Calculated properties

MS0 gives Sb2TaVO8 (Cm) a volume per atom of 13.2 Å³/atom. PBEsol predicts that the (110) face of Ru3Ir2NiAl2 (P4/mmm) (5.8 Å film) has a density of states within about 0.2 eV of the Fermi energy of 1.085 states/eV per atom. HSEsol gives the (001) face of Na3Ca2TaO6 (Fddd) (4.9 Å film) an ionization potential of 4.33 eV. PBEsol predicts that the (101) face of Mn2GeSe4 (I-42m) (10.1 Å film) (remark: not the ground state) has an ionization potential of 5.21 eV. MACE-MPA-0 (machine-learned potential) gives Ti5FeN6 (C2/m) (remark: not the ground state; without LO-TO splitting) a maximum zone-center phonon frequency (no LO-TO splitting) of 568 cm^-1. OFR2 predicts that neutral antisite Ti on the Hf sublattice (Ti(Hf)) in HfTiInAl (P4mm) (32-atom cell) has a density of states within about 0.4 eV of the Fermi energy of 0.751 states/eV per atom. r²SCAN+D3(BJ)-ATM predicts that Pd substituting for In (Pd(In)) in delafossite AgInO2 (R-3m) (1 in 7) has a net spin magnetic moment per cell of 0.926 Bohr magnetons and a largest local spin magnetic moment μ_spin of 0.581 Bohr magnetons. HSE06 gives Sn2Si2Ge3 (Cm) (remark: doubtful: the run may have ended in a false, metastable or unconverged electronic or spin state) a calculated HOMO-LUMO energy gap ΔE_HL of 0.197 eV. TM predicts that the (10-10) surface of Y3Au2Ag3 (P-62m) (6.4 Å film) has a density of states within about 0.2 eV of the Fermi energy of 0.802 states/eV per atom. r²SCAN-L gives Al substituting for Mg (Al(Mg)) (site 1 of 2) in Mg2La (P63/mmc) (1 in 24) a density of states within about 0.4 eV of the Fermi energy of 1.047 states/eV per atom. HSE06 gives the (10-10) surface of Ti4Ru (R-3m) (6.4 Å film) (remark: doubtful: it includes the strain energy of another functional's geometry) a surface formation energy of 2.60 J/m². PET-OMat-S (machine-learned potential) gives Sc4TiSb5 (I4/mmm) a Hill-averaged shear modulus G_H of 32.56 GPa, a Young's modulus (Voigt–Reuss–Hill average) of 84.03 GPa, a single-crystal elastic constant C11 of 108.3 GPa, a single-crystal elastic constant C12 of 70.72 GPa, a single-crystal elastic constant C13 of 21.20 GPa and a single-crystal elastic constant C33 of 159.0 GPa.